Calculated properties

We ran DFT-HSE06 on CuAu3Ga2Al2Te8 (P-4) and found that its atomic volume is 29 Å³/atom.

We ran HSE06 with spin-orbit coupling on SnSe (P63/mmc) and found that its HSE06 band gap including spin–orbit coupling is 0.00 eV, its E_inv (HSE06, negative for inverted bands) is -1.11 eV and its HSE06 topological band gap is 0.00 eV.

We ran DFT-r2SCAN on Sr3Cd2O5 (R-3m) and found that its crystallographic density D_x is 6.17 g/cm3, its ΔE vs. competing phases is 23 meV/atom and its cohesive energy of the solid is 4.43 eV atom⁻¹.

We ran DFT-HSE06 on HfTa6TeO20 (P-4m2) and found that its E_f is -2.7 eV atom⁻¹.

When Sc2Mg12N3 (R-3m) is calculated with DFT-r2SCAN, the rigidity modulus is 35 GPa and the E is 88 GPa.

We ran AMSET without the carriers' screening of phonons (r2SCAN's bands fitted to HSE06's, with spin-orbit coupling) on Sc2Se3 (Fddd) (temperature: 900, bands: hse06, carriers: electrons, doping: 19) and found that its electron mobility at 900 K (AMSET) is 12 cm²/(V s), its AMSET-calculated n-type mobility at 900 K along the axis with the second-highest mobility is 12 cm²/(V s), its POP share of the total electron scattering rate at 900 K (pure crystal) is 98 %, its intrinsic electron–polar-phonon scattering rate at 900 K is 296.4 per ps, its μ_n from AMSET at 900 K and 10¹⁹ electrons/cm³ is 11 cm²/(V s) and its electrical conductivity σ calculated with AMSET for 10¹⁹ cm⁻³ electron doping at 900 K is 18 S/cm.

We ran DFT-r2SCAN on the AgGaSi2As2P2 (102) surface (P-4) and found that its surface energy is 0.7 J/m^2.

We ran Meep, on r2SCAN+rVV10 with the gap of HSE06 on Li3PSe4 (Pmn21) and found that its wire-grid polarizer extinction ratio at 193 nm is 25.0 dB and its pass-axis transmittance of the wire grid at 193 nm is 33 %.

When Tl2Ba2Mg11Sb2F34 (P-1) is calculated with DFT-r2SCAN, the rigidity modulus is 33 GPa and the E is 83 GPa.

We ran r2SCAN+U on CaGeN2 (P212121) and found that its bulk modulus K is 112 GPa.

We ran DFT-HSE06 on Cu3Au3Ta2Se8 (R3m) and found that its atomic volume is 26 Å³/atom.

We ran Boltzmann equation in the hybrid HSE06 on CrF2 (P42/mnm) (temperature: 300) and found that its mode-averaged phonon linewidth normalized by frequency at 300 K with the HSE06 hybrid functional is 2.5 % and its HSE06 BTE fraction of phonon thermal conductivity arising from intermode tunneling at 300 K is 2.49 %.